## Hf₄Nb₂O₁₃ (space group Ima2)
HSE06 hybrid DFT results
volume: 10.6 Å³/atom

## Ta₃Co₈Be₃ (space group Fm3̄m), nonmagnetic calculation
r2SCAN meta-GGA results
volume: 11.1 Å³/atom